First-principles data

Q: What does DFT (PBEsol) give for hexagonal ordered Hf0.5Ti0.5N in #187?
A: The min. optical phonon freq. at Γ (imag. as negative) is 188.2 cm⁻¹.

Task: estimate the SCAN result for orthorhombic Ga2MoSc in #25 (+2% isotropic strain within the (001) plane).
Answer: average DOS within approximately ±0.2 eV of the Fermi level 0.599 states/eV per atom, average Fermi velocity 3.407 10⁵ m/s, E_strained − E_unstrained 8.574 meV per atom and ⟨σ_∥⟩ (tension positive) 3.892 GPa

Task: estimate the DFT (PBE) result for orthorhombic O5Ta2 in #59 (-0.5% isotropic strain within the (100) plane).
Answer: hole effective mass (harmonic mean over directions) 2.249 m_e, E_strained − E_unstrained 0.797 meV per atom and ⟨σ_∥⟩ (tension positive) -1.731 GPa

Task: estimate the DFT (PBEsol) result for a 2D sheet of Bi3SbSe6 (uniaxial strain of +2% in the sheet plane, transverse to the shortest primitive vector, no Poisson relaxation).
Answer: ionization potential 5.77 eV

Q: What does DFT (PBEsol) give for AgInSTe in I212121?
A: The lattice parameter along the a axis is 6.016 Å, the b lattice parameter is 6.192 Å, the unit-cell edge length c is 12.04 Å, the volumetric mass density is 5.661 g/cm3, the mean nearest-neighbour distance is 2.581 Å and the minimum first-shell coordination distance d_min of Ag is 2.519 Å.

Q: What does SCAN give for monoclinic ordered Hf0.5Zr0.5S2 in #7 (in the HfTiS4 lattice)?
A: The electron band mass is 0.57 m_e.

Q: What does HSE06@PBE give for MgPbGe2N4 in Cm (at 7.5 GPa)?
A: The computed VBM–CBM gap is 1.87 eV.

Task: estimate the GW (G0W0 from PBEsol) result for trigonal MgSe3Zn2 in #156.
Answer: computed VBM–CBM gap 2.50 eV

Task: estimate the DFT (PBE) result for tetragonal GaGeScSe4 in #119 (remark: doubtful: it includes the strain energy of another functional's geometry).
Answer: E_form -0.70 eV atom⁻¹

Task: estimate the rVV10 result for tetragonal ordered SnS0.8Te0.2 in #87.
Answer: mean atomic volume 27.4 Å³ per atom

Task: estimate the PET-OMat-S (machine-learned potential) result for β-Ga2O3 in C2/m (+3% biaxial strain in the (100) plane).
Answer: E_strained − E_unstrained 12.82 meV per atom and ⟨σ_∥⟩ (tension positive) 5.996 GPa

Q: What does hybrid DFT (HSE06) give for a 2D sheet of S3Se3Sn2Ti?
A: The computed VBM–CBM gap is 0.78 eV.

Q: What does DFT-LDA give for trigonal ordered TaMoS3.5Se0.5 in #156 (-0.75% isotropic strain within the (0001) plane)?
A: The average DOS within approximately ±0.4 eV of the Fermi level is 0.325 states/eV per atom.

Task: estimate the DFT (PBEsol) result for monoclinic NaO2V in #12 (biaxially strained by +2.4% in the (100) plane, cell otherwise fixed).
Answer: net magnetization 0.00 Bohr magnetons per atom

Q: What does DFT (PBEsol) give for tetragonal ordered Mg0.8Cd0.2S in #119?
A: The lattice parameter along the a axis is 4.029 Å, the unit-cell edge length c is 28.29 Å, the volumetric mass density is 2.675 g/cm3 and the mean nearest-neighbour distance is 2.453 Å.

Task: estimate the DFT (PBE) result for orthorhombic AgAu2 in #63.
Answer: maximum first-shell Ag–neighbour separation r_max 2.945 Å